{"formula": "gaseous Zn(OSiMe3)⁺", "case": "singlet, rearranged, cation of: (trimethylsiloxo)zinc", "xc": "ωB97X-D3(BJ)", "interatomic distance d(Zn-O) [Å]": 1.835}
{"formula": "the gas-phase protolysis Zn(C2H5)2 + CH3OH → Zn(C2H5)(CH3O) + C2H6", "xc": "ωB97X-D3(BJ)", "distance between the newly bonded Zn and O atoms in the first product [Å]": 1.78, "MBO(Zn–O) for the new bond in the first product": 0.90, "charge on Zn in the first product from Hirshfeld population analysis [e]": 0.55, "length of the newly formed H–C bond in the second product [Å]": 1.10, "H–C Mayer bond order in the second product (new bond)": 0.98}